Calculated properties

Within r2SCAN, As2Ba8Pd (C2/m) is found to have an average Bader volume of Ba of 48.9 Å^3, an average Bader volume of Pd of 49.3 Å^3 and an average Bader volume of As of 49.6 Å^3.
Within r2SCAN, HfInH (P-6m2) is found to have a nearest-neighbour Hf–H distance of 1.93 angstrom and a nearest-neighbour In–H distance of 3.11 angstrom.
Ba2In3La (Cmmm) was studied in r2SCAN, where its mean Bader effective charge Q_B of Ba equals 1.12 e, its mean Bader effective charge Q_B of La equals 1.22 e and its mean Bader effective charge Q_B of In equals -1.15 e.
Ti5Ru6Sn (Immm) was studied in r2SCAN, where its interband ε_2 at 3 eV equals 28 and its interband ε_2 at 5 eV equals 13.
Within r2SCAN+rVV10 shifted to the HSE06 gap, BaGeSe2 (C2/c) is found to have a b-axis refractive index at 589 nm of 2.87, a n (λ = 589 nm, E at 15° to a) of 2.95 and a n (λ = 589 nm, E at 16° to c) of 3.23.
Within r2SCAN+rVV10, LuRbS4Si (Pnma) is found to have a hole effective mass along the b axis of 0.46 m_e, a c-axis hole effective mass of 7.3 m_e and an effective hole mass parallel to a of 28 m_e.
Within r2SCAN, Fe3MgRh4 (Pmmm) is found to have a heat of formation of -0.34 eV/atom.
AuGaV6 (C2/m) was studied in r2SCAN, where its nearest-neighbour spacing d(V–V) equals 2.47 angstrom and its nearest-neighbour Au–Ga distance equals 2.54 angstrom.
BiPtSi (C2/m) was studied in r2SCAN, where its interband ε_2 at 0.5 eV equals 39, its interband ε_2 at 0.75 eV equals 29, its interband ε_2 at 1 eV equals 29, its interband ε_2 at 1.25 eV equals 27, its interband ε_2 at 1.5 eV equals 27 and its interband ε_2 at 2 eV equals 24.
Within r2SCAN, PtRu2Ti3 (P4/mmm) is found to have an average Bader volume of Ti of 9.2 Å^3, an average Bader volume of Ru of 19.9 Å^3 and an average Bader volume of Pt of 21.4 Å^3.
AsEuPt (I41md) was studied in r2SCAN, where its modulus of the Eu atomic spin moment with SO coupling equals 6.69 Bohr magnetons.
CaMgZn2H8 (P-3) was studied in r2SCAN shifted to the HSE06 gap, where its long-wavelength refractive index equals 1.94, its ε_inf equals 3.78, its real refractive index (589 nm) equals 2.01, its zero-frequency electronic birefringence Δn(0) equals 0.036, its birefringence at 589 nm equals 0.045 and its Abbe no. equals 21.
CsCrP2Se6S (C2) was studied in HSE06, where its computed E_g (direct) equals 2.47 eV.
Within r2SCAN, Nb2O6Pd (C2/c) is found to have a bulk modulus K of 126 GPa.
Within r2SCAN, CaCu4LaSi2 (P-6m2) is found to have an unsigned quadrupole coupling constant (QCC) of La of 40.8 MHz, a highest La NQR frequency of 8.74 MHz, a V_zz(Si) of 1.45 ×10²¹ V/m² and a Si quadrupolar asymmetry parameter η_Q of 0.00.
Within r2SCAN+U, KPuIrO6 (Imma) is found to have a magnetic moment on the plutonium atom of 2.32 Bohr magnetons and a magnetic moment on the iridium atom of -0.57 Bohr magnetons.
Within r2SCAN+rVV10 shifted to the HSE06 gap, C15H13IN2OS (P-1) is found to have a long-wavelength refractive index of 1.89, an ε_inf of 3.58, a real refractive index (589 nm) of 1.97, a zero-frequency electronic birefringence Δn(0) of 0.447, a birefringence at 589 nm of 0.520 and an Abbe no. of 14.
Within r2SCAN+rVV10, Ca3AgSn3Bi2 (P-62m) is found to have a nearest-neighbour Ag–Sn distance of 2.90 angstrom, a nearest-neighbour Ca–Ag distance of 3.19 angstrom and a nearest-neighbour Sn–Bi distance of 3.21 angstrom.
Within r2SCAN, MgY3Zn (Cmcm) is found to have an elastic stiffness C44 of 44.8 GPa, an elastic stiffness C55 of 22.3 GPa and an elastic stiffness C66 of 42.8 GPa.
Within r2SCAN, Ge2La3Pd4Si2 (Immm) is found to have a computed bandgap of 0.00 eV.
Within r2SCAN+rVV10, HfS3Sn (P21/m) is found to have a 5d-projected electron count per Hf site in the occupied bands of 2.6, a 5s-projected electron count per Sn site in the occupied bands of 1.8, a centroid of the occupied Sn 5s PDOS (E_VBM = 0) of -5.84 eV, a 5p-projected electron count per Sn site in the occupied bands of 1.7, a 3p-projected electron count per S site in the occupied bands of 4.6 and a centroid of the occupied S 3p PDOS (E_VBM = 0) of -3.56 eV.
AgCuSr2 (Amm2) was studied in r2SCAN, where its interband ε_2 at 0.5 eV equals 22, its interband ε_2 at 0.75 eV equals 45, its interband ε_2 at 1 eV equals 25, its interband ε_2 at 1.25 eV equals 16, its interband ε_2 at 1.5 eV equals 13 and its interband ε_2 at 2 eV equals 10.
DySiTi (P4/nmm) was studied in r2SCAN, where its partial DOS of Dy 5d states at E_F per eV and Dy atom equals 0.52, its partial DOS of Ti 3d states at E_F per eV and Ti atom equals 0.52 and its partial DOS of Si 3p states at E_F per eV and Si atom equals 0.099.
Within r2SCAN, NiZn2Zr (Cmcm) is found to have an elastic stiffness C11 of 182 GPa, an elastic stiffness C12 of 103 GPa, an elastic stiffness C13 of 128 GPa, an elastic stiffness C22 of 208 GPa, an elastic stiffness C23 of 102 GPa and an elastic stiffness C33 of 153 GPa.
Co3O12P3Sr (Imma) was studied in r2SCAN+U, where its bulk modulus K equals 117 GPa.
Cr2Pd9Pt (P4/mmm) was studied in r2SCAN, where its nearest-neighbour Cr–Pd distance equals 2.73 angstrom, its nearest-neighbour spacing d(Pd–Pd) equals 2.74 angstrom and its nearest-neighbour Pd–Pt distance equals 2.75 angstrom.
Within r2SCAN, MgNi5As2 (Immm) is found to have an interband ε_2 at 3 eV of 10 and an interband ε_2 at 5 eV of 6.2.
Eu5O7S6V3 (Pmmn) was studied in r2SCAN, where its partial DOS of Eu 5d states at E_F per eV and Eu atom equals 0.041, its partial DOS of Eu 4f states at E_F per eV and Eu atom equals 2.88, its partial DOS of V 3d states at E_F per eV and V atom equals 0.48, its partial DOS of O 2p states at E_F per eV and O atom equals 0.11 and its partial DOS of S 3p states at E_F per eV and S atom equals 0.27.
Within r2SCAN+U, FMn4O7 (Cc) is found to have a computed E_g (direct) of 0.85 eV.
Sr2Ag5In4 (Fmmm) was studied in r2SCAN, where its lightness (L*) equals 83, its redness (a*) equals -1, its color parameter b* equals 1 and its C* equals 2.
Al6Cu6Pu (Immm) was studied in r2SCAN, where its 3p-projected electron count per Al site in the occupied bands equals 2.3 and its occupied Al 3p band center relative to the Fermi level equals -3.74 eV.
Within r2SCAN+rVV10, ordered Cs0.5K0.5SnBi (P3m1) is found to have a m*_DOS (electrons) of 0.34 m_e, an effective conduction band density of states (300 K) of 4.9e+18 cm^-3, a CB1–CB2 separation of 0.33 eV, an effective mass of holes of 0.19 m_e, a hole DOS mass m_dh of 0.64 m_e and a N_v at 300 K of 1.3e+19 cm^-3.